formula; case; theory; remark; stable charge state at the VBM of amorphous InGaZn4O7 [e]; equilibrium charge state at E_F = E_C in a-InGaZn4O7 [e]
a Zn vacancy with added 2 H near the interface of amorphous Al2O3 on amorphous InGaZn4O7; 2.4 Å into the amorphous InGaZn4O7 from interface 1; HISS; "one site in one model; shallow levels aren't counted"; 1; 0.00